Compound & Symmetry & Case & Theory & Result \\
\hline
Sr3CoScO6 & R-3c & - & r²SCAN+U & energy above hull (E$_{hull}$) 0.0 meV/atom; density 5.36 g cm⁻³ \\
HfZrGe2O8 & I-4m2 & at 600 K & r2SCAN meta-GGA & lattice heat conductivity 5.8 W m⁻¹ K⁻¹; k$_L$ (no isotope scattering) 5.8 W m⁻¹ K⁻¹; phonon thermal conductivity κ$_{ph}$ in grains of size 100 nm 4.5 W m⁻¹ K⁻¹; phonon thermal diffusivity D$_{ph}$ 1.8 mm²/s; C$_V$/V 3.21 MJ/(m³ K); heat-capacity-weighted anharmonic phonon linewidth as a percentage of frequency 3.1 \\